First-principles data

With r²SCAN+D3(BJ), we obtain for C14H14N4O4 (space group P-1) (+3% biaxial strain in the (001) plane, other dimensions held) a mean distance to the nearest neighbour of 1.133 Å, a shortest distance from N to its first shell of neighbours of 1.253 Å and a longest distance from N to its first shell of neighbours of 1.421 Å.
Calculations on Rb2AuI3Br2 (space group P-1) with hybrid DFT (HSE06) yield a calculated smallest direct gap of 0.697 eV.
Calculations on Cr3Ga2 (space group P4/mbm) with DFT (PBEsol) (remark: not the ground state) yield a density of states within about 0.2 eV of the Fermi level of 1.128 states/eV per atom, a spin polarisation near the Fermi level of 35.28 % and a largest spin moment on one atom of 0.843 μB.
With TM, we obtain for the Mo-Mn-Fe-Zn compound MoMnFeZn (space group F-43m) a magnetic moment of 0.23 μB/atom.
With DFT (r2SCAN), we obtain for In2Zr2Se3S3 (space group Pm) (+1% biaxial strain in the (001) plane) a longest distance from Se to its first shell of neighbours of 2.802 Å and a strain normal to the (001) plane of -0.370 %.
With PET-OMAD-S (machine-learned potential), we obtain for the Ca-Pt-Cu compound Ca3PtCu (space group P21/m) a formation energy of -0.46 eV/atom.
Calculations on the Co-Pd compound Co3Pd (space group P-6m2) (on the lattice of Co3Ni) with DFT (PBEsol) yield an orbital moment of the most magnetic element of 0.065 μB.
With PET-OMat-S (machine-learned potential), we obtain for the Ba-Sn compound BaSn (space group Cmcm) a formation energy of -0.71 eV/atom.
With DFT (r2SCAN), we obtain for the Mg-Pt-Hg compound Mg4Pt3Hg (space group P4/mmm) a calculated band gap of 0.00 eV.
With TM, we obtain for In2GaSbAs4 (space group I-42m) a density of states within about 0.2 eV of the Fermi level of 0.257 states/eV per atom.
Calculations on HfRuSi (hafnium ruthenium silicide) (space group P-62m) with mBEEF yield a volume of 15.2 Å³/atom.
Calculations on C3H5N3O8 (space group Cmc21) with r²SCAN+D3(BJ) yield a lowest optical phonon at the zone centre (negative if imaginary) of 38.40 cm⁻¹.